Task: estimate the r2SCAN meta-GGA result for the (101̄0) facet of ZrNiAl intermetallic (space group P6̄2m, hexagonal) (film 6.0 angstroms in thickness).
Answer: near-Fermi-level density of states (DOS, window half-width ≈ 0.2 eV) 0.803 states/eV per atom